Simulation summary

When VCu3Te4(001) surface (I-4c2, #120) is calculated with DFT-r2SCAN, the surface energy is 0.1 J/m2.
When AlNaKRbH2F4(110) surface (P42/mmc, #131) is calculated with DFT-r2SCAN, the surface energy is 0.4 J/m2.
When the (110) surface of Cs4Si4Te3Se7 (Cc) is calculated with r²SCAN+rVV10, the surface energy is 0.2 J/m2.
We ran r²SCAN+rVV10 on CdMgS2(10-11) surface (R3m, #160) (remark: may be polar) and found that its surface energy is 0.7 J/m2.
When Cu2S(11-21) surface (P63/mmc, #194) is calculated with r²SCAN+rVV10 (remark: perhaps lowered by a distortion), the surface energy is 0.3 J/m2.
We ran r²SCAN+rVV10 on the (211) surface of BiAl2Se4 (P4/nnc) and found that its surface energy is 0.5 J/m2.
We ran DFT-r2SCAN on ScV4C4H(310) surface (I4/m, #87) and found that its surface energy is 1.6 J/m2.
When Pd4H3(021) surface (Cmmm, #65) is calculated with DFT-r2SCAN, the surface energy is 0.8 J/m2.
When the (10-1) surface of Cd2Ge2AsP3 (C2) is calculated with DFT-r2SCAN, the surface energy is 0.8 J/m2.
When CuNiMoNb5B6(310) surface (Cm, #8) (NM calculation) is calculated with DFT-r2SCAN, the surface energy is 3.1 J/m2.
We ran DFT-r2SCAN on ReTi4Zr4(12-32) surface (R3, #146) and found that its surface energy is 1.9 J/m2.
When Tm3S4(001) surface (C2/m, #12) is calculated with r²SCAN+rVV10, the surface energy is 0.8 J/m2.
When WAl6O12(01-1) surface (P1, #1) is calculated with DFT-r2SCAN (remark: may be polar), the surface energy is 1.9 J/m2.
We ran r²SCAN+rVV10 on SnO(10-10) surface (P31c, #159) and found that its surface energy is 0.4 J/m2.
When the (210) surface of PbS2 (Pa-3) is calculated with r²SCAN+rVV10, the surface energy is 0.4 J/m2.
We ran r²SCAN+rVV10 on Y2SrTe4(011) surface (P2/m, #10) and found that its surface energy is 0.6 J/m2.
When GaAgOS(210) surface (P21/c, #14) is calculated with DFT-r2SCAN (remark: perhaps lowered by a distortion), the surface energy is 0.4 J/m2.
We ran DFT-r2SCAN on the (001) surface of Li3MgHf12N16 (Immm) and found that its surface energy is 1.5 J/m2.
When the (13-41) surface of PbTa2O6 (R-3m) is calculated with DFT-r2SCAN (remark: perhaps lowered by a distortion), the surface energy is 1.0 J/m2.
We ran DFT-r2SCAN on TaKO2F(02-21) surface (P3121, #152) (remark: perhaps lowered by a distortion) and found that its surface energy is 0.7 J/m2.
When Rb2TeS2(021) surface (Cmc21, #36) is calculated with r²SCAN+rVV10, the surface energy is 0.3 J/m2.
We ran DFT-r2SCAN on TaGdON2(010) surface (Pna21, #33) and found that its surface energy is 1.4 J/m2.
We ran DFT-r2SCAN on the (010) surface of Sc2SeS2 (Immm) and found that its surface energy is 0.5 J/m2.
When CaGeN2(201) surface (P41212, #92) is calculated with DFT-r2SCAN (remark: may be polar), the surface energy is 1.3 J/m2.